| Formula | Symmetry | Functional | Result |
|---|---|---|---|
| CaLaPd2Ge4 | Amm2 | r2SCAN | formation energy -0.75 eV per atom |
| K2RaSnTe4 | I-42m | r2SCAN+rVV10 shifted to the HSE06 gap | refractive index at long wavelengths 2.53; electronic permittivity 6.38; refractive index at 589 nm 2.95; birefringence at long wavelengths 0.026; birefringence at 589 nm 0.004; onset of direct absorption at 1 per μm 2.29 eV |
| LaNi3PdB | P6/mmm | r2SCAN | wavelength (dip in reflectance) 700 nm; reflectance (dip in reflectance) 51 % |
| Pd7Pt2 | P-31m | r2SCAN | electrons per atom (filled shells, Pd 4d) 9.2; band centre from the Fermi level (filled shells, Pd 4d) -2.67 eV; electrons per atom (filled shells, Pt 5d) 8.9; band centre from the Fermi level (filled shells, Pt 5d) -3.12 eV |